Simulation summary

Crystal & Symmetry & Functional & Remark & Result \\
\hline
Cs$_2$LiVS$_4$ & Fddd & r2SCAN + SOC & - & undoped Seebeck coefficient (900 K) -172 μV/K \\
MgPdTeO$_6$ & P$\bar{3}$1c & r2SCAN + SOC & - & undoped Seebeck coefficient (a, 900 K) -10 μV/K; undoped Seebeck coefficient (c, 900 K) 877 μV/K \\
Cu$_2$SnO$_3$ & Imm2 & HSE06 + SOC & - & undoped Seebeck coefficient (300 K) -13 μV/K; undoped Seebeck coefficient (600 K) -18 μV/K; undoped Seebeck coefficient (900 K) -26 μV/K \\
C6H4Cu2N4S2 & P21/c & HSE06 + SOC & - & undoped Seebeck coefficient (best conducting, 900 K) 638 μV/K; undoped Seebeck coefficient (second, 900 K) 1208 μV/K \\
ZnSnP$_{14}$ & Pnma & r2SCAN + SOC & The undoped crystal's own electrons and holes change the coefficient by 10 μV/K or more up to 10¹⁸ per cm³ at 900 K, and the second set's often at heavier doping and lower temperature too. Those values hang on the gap, and on giving electrons and holes the same relaxation time. r2SCAN usually makes a gap too narrow. In the DFT code and without spin-orbit coupling, HSE06 gives these bands a gap of 1.88 eV & undoped Seebeck coefficient (b, 600 K) -787 μV/K; undoped Seebeck coefficient (c, 600 K) -124 μV/K \\
CdC$_6$O$_4$Cl$_2$·3H$_2$O & C2/c & HSE06 + SOC & - & undoped Seebeck coefficient (900 K) 411 μV/K \\
LiB$_6$C & Amm2 & HSE06 + SOC & - & undoped Seebeck coefficient (a, 900 K) -504 μV/K; undoped Seebeck coefficient (b, 900 K) -289 μV/K; undoped Seebeck coefficient (c, 900 K) -179 μV/K \\
low-pressure Mg$_3$BN$_3$ & - & r2SCAN + SOC & - & undoped Seebeck coefficient (a, 900 K) -737 μV/K; undoped Seebeck coefficient (c, 900 K) -1028 μV/K \\
ordered Hg$_{0.25}$Cd$_{0.75}$S & Pmn2$_1$ & r2SCAN + SOC & - & undoped Seebeck coefficient (600 K) -749 μV/K \\
Au$_2$HfTe$_3$ & C2/m & HSE06 + SOC & - & undoped Seebeck coefficient (best conducting, 900 K) -56 μV/K; undoped Seebeck coefficient (second, 900 K) -23 μV/K \\
PdSi$_3$P$_2$ & P1 & HSE06 + SOC & - & undoped Seebeck coefficient (third, 900 K) 14 μV/K \\
MgMoN2 & P63/mmc & HSE06 + SOC & - & undoped Seebeck coefficient (a, 600 K) -31 μV/K; undoped Seebeck coefficient (a, 900 K) -29 μV/K; undoped Seebeck coefficient (c, 600 K) 1138 μV/K \\
GeSbS & Pnna & HSE06 + SOC & - & undoped Seebeck coefficient (900 K) -710 μV/K \\
CuC$_2$NH$_2$Br & P$\bar{1}$ & HSE06 + SOC & - & undoped Seebeck coefficient (900 K) 339 μV/K \\
Bi$_3$InS$_6$ & R3m & r2SCAN + SOC & The undoped crystal's own electrons and holes change the coefficient by 10 μV/K or more up to 10¹⁸ per cm³ at 600 K and up to 10¹⁹ at 900 K, and the second set's often at heavier doping and lower temperature too. Those values, of which some even have their sign reversed, hang on the gap, and on giving electrons and holes the same relaxation time. r2SCAN usually makes a gap too narrow. HSE06 gives these bands a gap of 0.81 eV & undoped Seebeck coefficient (900 K) -216 μV/K \\
TlDySe$_2$ & R$\bar{3}$m & HSE06 hybrid DFT & - & undoped Seebeck coefficient (a, 900 K) 3 μV/K \\
Sr$_2$Mg$_2$P$_3$ & C2/m & r2SCAN + SOC & The undoped crystal's own electrons and holes change the coefficient by 10 μV/K or more up to 10¹⁹ per cm³ at 900 K, and the second set's often at heavier doping and lower temperature too. Those values hang on the gap, and on giving electrons and holes the same relaxation time. r2SCAN usually makes a gap too narrow. HSE06 gives these bands a gap of 1.10 eV & undoped Seebeck coefficient (900 K) -26 μV/K \\
MgIn2Se4 & R-3m & HSE06 + SOC & - & undoped Seebeck coefficient (600 K) -855 μV/K \\
CaSn$_4$Te$_5$ & Immm & r2SCAN + SOC & The undoped crystal's own electrons and holes change the coefficient by 10 μV/K or more up to 10¹⁸ per cm³ at 600 K and up to 10¹⁹ at 900 K, and the second set's often at heavier doping and lower temperature too. Those values hang on the gap, and on giving electrons and holes the same relaxation time. r2SCAN usually makes a gap too narrow. HSE06 gives these bands a gap of 0.40 eV & undoped Seebeck coefficient (c, 900 K) 73 μV/K \\
AgPSe$_3$ & C2/m & HSE06 + SOC & - & undoped Seebeck coefficient (900 K) -29 μV/K \\
BaAgNbS$_4$ & P2$_1$/m & r2SCAN + SOC & - & undoped Seebeck coefficient (best conducting, 900 K) 603 μV/K; undoped Seebeck coefficient (second, 900 K) 394 μV/K; undoped Seebeck coefficient (third, 900 K) -172 μV/K \\
Cu$_2$TiS$_3$ & C2/m & r2SCAN + SOC & The undoped crystal's own electrons and holes change the coefficient by 10 μV/K or more up to 10¹⁹ per cm³ at 600 K and up to 10²⁰ at 900 K, and the second set's often at heavier doping and lower temperature too. Those values hang on the gap, and on giving electrons and holes the same relaxation time. r2SCAN usually makes a gap too narrow & undoped Seebeck coefficient (600 K) 30 μV/K; undoped Seebeck coefficient (900 K) 20 μV/K \\
HgAu$_2$F$_8$ & P4/mcc & r2SCAN + SOC & - & undoped Seebeck coefficient (900 K) -828 μV/K \\
Ba$_2$CaBi$_2$ & Cmc2$_1$ & HSE06 + SOC & - & undoped Seebeck coefficient (600 K) -374 μV/K; undoped Seebeck coefficient (900 K) -304 μV/K \\